When intermetallic Pt5Ag3 [No. 65] is calculated with r2SCAN+SOC, the DOS near E_F (about ±0.4 eV) is 0.811 states/eV per atom.
When intermetallic Mn3Fe9Co2Ni [No. 8] is calculated with HSE06 hybrid DFT, the DOS near E_F (about ±0.4 eV) is 0.404 states/eV per atom, the spin polarization P close to the Fermi level is -51.05 % and the max. atomic spin moment m_s is 3.433 μB.
When a neutral cobalt vacancy defect in intermetallic CoNiCu2 [No. 156] (36-atom supercell) is calculated with r2SCAN+rVV10, the DOS near E_F (about ±0.4 eV) is 0.699 states/eV per atom, the spin polarization P close to the Fermi level is -59.41 %, the net μ_spin per cell is 21.25 μB and the max. atomic spin moment m_s is 2.032 μB.
When lead at the calcium position in strontium calcium indium nitride (SrCaInN) [No. 63] (sublattice concentration 1/8) is calculated with HSE06 hybrid DFT, the DOS near E_F (about ±0.4 eV) is 0.242 states/eV per atom.
When a neutral germanium vacancy defect in tetragonal germanium phosphide (32-atom supercell) is calculated with DFT (PBEsol), the DOS near E_F (about ±0.4 eV) is 0.271 states/eV per atom.
When nickel at the germanium position in A15 Mo3Ge (Ni doping level: 12.5%) is calculated with v2-sregTM, the DOS near E_F (about ±0.4 eV) is 0.513 states/eV per atom.
We ran r2SCAN meta-GGA on intermetallic CaCuIn [No. 157] and found that its DOS near E_F (about ±0.4 eV) is 0.540 states/eV per atom.
We ran DFT-LDA on calcium at the tin position in NiAs-type IrSn (Ca doping level: 6.25%) and found that its DOS near E_F (about ±0.4 eV) is 0.453 states/eV per atom.
When a neutral Pt vacancy (site 1 of 3) in Yb3Pt4 [R-3] (28-atom cell) is calculated with TPSS, the DOS near E_F (about ±0.4 eV) is 0.467 states/eV per atom.
We ran r2SCAN meta-GGA on a neutral Si vacancy in PtPdSi [Pnma] (24-atom cell) and found that its DOS near E_F (about ±0.4 eV) is 0.315 states/eV per atom.
We ran r2SCAN meta-GGA on a neutral nitrogen vacancy defect (next to 4 Ti) in titanium tungsten nitride (TiWN2) [No. 156] (32-atom supercell) and found that its DOS near E_F (about ±0.4 eV) is 0.565 states/eV per atom.
When calcium tantalum platinum germanide (Ca2TaPt3Ge4) [No. 115] is calculated with HSEsol, the DOS near E_F (about ±0.4 eV) is 0.312 states/eV per atom.
We ran optB86b-vdW on Hf2NbS3Te3 [No. 156] and found that its DOS near E_F (about ±0.4 eV) is 0.437 states/eV per atom.
We ran r2SCAN meta-GGA on intermetallic Nb4CoRh3 [No. 42] and found that its DOS near E_F (about ±0.4 eV) is 0.963 states/eV per atom.
When magnesium at the tantalum position in 2H-tantalum diselenide [No. 194] (sublattice concentration 1/8) is calculated with SG4 (remark: doubtful: the cells may differ in a second way, such as a distortion that only some of them made, so their differences needn't come from the stated change), the DOS near E_F (about ±0.4 eV) is 0.581 states/eV per atom.
When platinum gallium oxide (Pt3GaO8) [No. 166] is calculated with GAM, the DOS near E_F (about ±0.4 eV) is 0.615 states/eV per atom.